Computed values

[r2SCAN on HSE06 geometries] 4H-silicon carbide (space group P63mc), complex of an aluminum dopant on a silicon site and a vanadium dopant on a silicon site, 4H polytype, charge -1, spin 1/2, on the hexagonal site of Si and the quasi-cubic site of Si, about Cs symmetry, nucleus: Si with 4 C at 1.85 to 1.90 Å, 3.11 Å from the atom with the most spin, mean of 2 alike: site spin magnetisation (Voronoi-cell integration) = 0.010 electrons
[hybrid DFT (HSE06)] hafnon (hafnium orthosilicate), titanium dopant on a hafnium site (Ti(Hf)), charge -2, spin 1, about Cs symmetry, nucleus: Ti with 8 O at 2.12 to 2.71 Å, part of the defect and with the most spin: site spin magnetisation (Voronoi-cell integration) = 1.743 electrons, N_s↑ − N_s↓ in the atom's PAW sphere = 0.008 electrons, N_p↑ − N_p↓ in the atom's PAW sphere = 0.008 electrons, d-orbital spin population in the atom's PAW sphere = 1.667 electrons
[hybrid DFT (HSE06)] monoclinic hafnium dioxide, iridium dopant on a hafnium site (Ir(Hf)), charge +2, spin 3/2, about C1 symmetry, nucleus: Hf with 7 O at 2.03 to 2.23 Å, 3.21 Å from the atom with the most spin (remark: the ground state is unsure): site spin magnetisation (Voronoi-cell integration) = 0.000 electrons, N_p↑ − N_p↓ in the atom's PAW sphere = 0.001 electrons, d-orbital spin population in the atom's PAW sphere = -0.003 electrons
[r2SCAN on HSE06 geometries] carbon (space group Fd-3m), substitutional iridium impurity (Ir(C)), charge 0, spin 1/2, about C3v symmetry, nucleus: C with 4 C at 1.50 to 1.56 Å and 1 Ir at 2.50 Å, 2.5 Å from the atom with the most spin, mean of 3 alike: site spin magnetisation (Voronoi-cell integration) = 0.001 electrons
[DD-PBE0 on HSE06 geometries] hexagonal lanthanum(III) oxide (space group P-3m1), yttrium–hydrogen defect pair (Y(La)–H(i)), charge 0, spin 1/2, about Cs symmetry, nucleus: La with 7 O at 2.36 to 2.76 Å, 4.81 Å from the atom with the most spin, mean of 2 alike (remark: this charge is never the stable one): site spin magnetisation (Voronoi-cell integration) = 0.004 electrons
[hybrid DFT (HSE06)] cubic yttrium(III) oxide, fluorine–nitrogen defect pair (F(O)–N(O)), charge -1, spin 1/2, about C1 symmetry, nucleus: Y with 5 O at 2.22 to 2.35 Å and 1 F at 2.43 Å, 4.02 Å from the atom with the most spin (remark: this charge is never the stable one): site spin magnetisation (Voronoi-cell integration) = 0.133 electrons, N_s↑ − N_s↓ in the atom's PAW sphere = 0.007 electrons, N_p↑ − N_p↓ in the atom's PAW sphere = 0.026 electrons, d-orbital spin population in the atom's PAW sphere = 0.057 electrons, N_f↑ − N_f↓ in the atom's PAW sphere = 0.005 electrons
[hybrid DFT (HSE06)] zinc-blende GaP (space group F-43m), Si on P's site, charge 0, spin 1/2, about Cs symmetry, nucleus: P with 4 Ga at 2.36 to 2.39 Å, 3.82 Å from the atom with the most spin, mean of 2 alike (remark: probably depends on the cell's size; sensitive to the k-mesh): site spin magnetisation (Voronoi-cell integration) = 0.052 electrons, N_s↑ − N_s↓ in the atom's PAW sphere = 0.002 electrons, N_p↑ − N_p↓ in the atom's PAW sphere = 0.033 electrons
[PBEsol on HSE06 geometries] diamond cubic silicon, zinc–cobalt defect pair (Zn(Si)–Co(i)), charge -1, spin 1, about C3v symmetry, nucleus: Si with 4 Si at 2.34 to 2.39 Å and 1 Co at 2.48 Å, 2.48 Å from the atom with the most spin, mean of 3 alike: site spin magnetisation (Voronoi-cell integration) = 0.015 electrons
[hybrid DFT (HSE06)] wurtzite aluminum nitride (space group P63mc), tin dopant on an aluminum site (Sn(Al)), charge 0, spin 1/2, about Cs symmetry, nucleus: Sn with 4 N at 2.10 to 2.16 Å, part of the defect and with the most spin (remark: this charge is never the stable one): site spin magnetisation (Voronoi-cell integration) = 0.263 electrons, N_s↑ − N_s↓ in the atom's PAW sphere = 0.216 electrons, N_p↑ − N_p↓ in the atom's PAW sphere = 0.017 electrons, d-orbital spin population in the atom's PAW sphere = 0.014 electrons, N_f↑ − N_f↓ in the atom's PAW sphere = 0.024 electrons
[r2SCAN on HSE06 geometries] diamond-cubic Ge (space group Fd-3m), interstitial vanadium (V, which isn't a vacancy), at the measured lattice, charge +1, spin 2, about Td symmetry, nucleus: Ge with 4 Ge at 2.44 to 2.45 Å, 6.19 Å from the atom with the most spin, mean of 12 alike (remark: a mean over unlike nuclei or directions): site spin magnetisation (Voronoi-cell integration) = 0.005 electrons
[r2SCAN on HSE06 geometries] rutile stannic oxide (space group P42/mnm), technetium dopant on a tin site (Tc(Sn)), charge 0, spin 3/2, about D2h symmetry, nucleus: Sn with 6 O at 2.06 to 2.07 Å, 3.19 Å from the atom with the most spin, mean of 2 alike: site spin magnetisation (Voronoi-cell integration) = 0.012 electrons
[hybrid DFT (HSE06)] zinc-blende GaAs (space group F-43m), Ga on As's site next to O on As's site, charge 0, spin 1/2, about C1 symmetry, nucleus: Ga with 3 As at 2.44 to 2.49 Å and 1 Ga at 2.50 Å, 2.5 Å from the atom with the most spin: site spin magnetisation (Voronoi-cell integration) = 0.194 electrons, N_s↑ − N_s↓ in the atom's PAW sphere = 0.033 electrons, N_p↑ − N_p↓ in the atom's PAW sphere = 0.142 electrons, d-orbital spin population in the atom's PAW sphere = 0.010 electrons
[r2SCAN on HSE06 geometries] wurtzite GaN (space group P63mc), Fe on Ga's site next to S on N's site, charge +1, spin 5/2, about C3v symmetry, nucleus: Ga with 4 N at 1.93 to 1.96 Å, 2.92 Å from the atom with the most spin, mean of 3 alike: site spin magnetisation (Voronoi-cell integration) = 0.008 electrons
[PBEsol on HSE06 geometries] HZO (space group Pc), gallium–gallium defect pair (Ga(Hf)–Ga(Hf)), polar orthorhombic phase, Hf and Zr in alternate (001) planes, charge -1, spin 1/2, about C1 symmetry, nucleus: Zr with 7 O at 2.03 to 2.29 Å, 2.19 Å from the atom with the most spin (remark: this charge is never the stable one): site spin magnetisation (Voronoi-cell integration) = -0.007 electrons
[PBEsol on HSE06 geometries] zinc-blende InP (space group F-43m), Fe on In's site, charge -1, spin 2, about D2d symmetry, nucleus: In with 4 P at 2.56 Å, 8.34 Å from the atom with the most spin, mean of 8 alike (remark: a mean over unlike nuclei or directions; another electronic state than HSE06's): site spin magnetisation (Voronoi-cell integration) = 0.002 electrons
[DD-PBE0 on HSE06 geometries] monoclinic zirconium oxide (space group P21/c), carbon–calcium defect pair (C(O)–Ca(Zr)), charge -1, spin 1/2, on the O site with 3 Zr at a mean 2.09 Å, about C1 symmetry, nucleus: Zr with 6 O at 2.05 to 2.31 Å and 1 C at 2.25 Å, 2.25 Å from the atom with the most spin: site spin magnetisation (Voronoi-cell integration) = 0.019 electrons
[PBEsol on HSE06 geometries] beta-Si3N4 (space group P63/m), Hf on Si's site next to interstitial O, charge -1, spin 1/2, about C1 symmetry, nucleus: Si with 4 N at 1.70 to 1.74 Å, 2.98 Å from the atom with the most spin (remark: this charge is never the stable one): site spin magnetisation (Voronoi-cell integration) = 0.011 electrons
[DD-PBE0 on HSE06 geometries] zinc-blende SiGe (space group F-43m), Re on Si's site, an ordered alloy, charge 0, spin 1/2, about D2d symmetry, nucleus: Si with 4 Ge at 2.40 to 2.41 Å, 3.94 Å from the atom with the most spin, mean of 4 alike: site spin magnetisation (Voronoi-cell integration) = -0.004 electrons
[hybrid DFT (HSE06)] alpha-quartz silicon dioxide, arsenic–gallium defect pair (As(Si)–Ga(Si)), charge +1, spin 1/2, about C1 symmetry, nucleus: Ga with 4 O at 1.75 to 1.94 Å, part of the defect, 1.94 Å from the atom with the most spin (remark: HSE06, which gave the structure, may spread the hole too far): site spin magnetisation (Voronoi-cell integration) = -0.007 electrons, N_s↑ − N_s↓ in the atom's PAW sphere = -0.004 electrons, N_p↑ − N_p↓ in the atom's PAW sphere = -0.009 electrons, d-orbital spin population in the atom's PAW sphere = 0.002 electrons
[DD-PBE0 on HSE06 geometries] rutile TiO2 (space group P42/mnm), Ru on Ti's site, charge 0, spin 1, about D2h symmetry, nucleus: Ti with 6 O at 1.91 to 1.99 Å, 2.93 Å from the atom with the most spin, mean of 2 alike: site spin magnetisation (Voronoi-cell integration) = -0.002 electrons
[PBEsol on HSE06 geometries] corundum (aluminium oxide), ruthenium in an interstitial position (Ru(i)), charge +3, spin 1/2, about C1 symmetry, nucleus: Ru with 6 O at 1.93 to 2.07 Å and 1 Al at 2.26 Å, part of the defect and with the most spin: site spin magnetisation (Voronoi-cell integration) = 0.732 electrons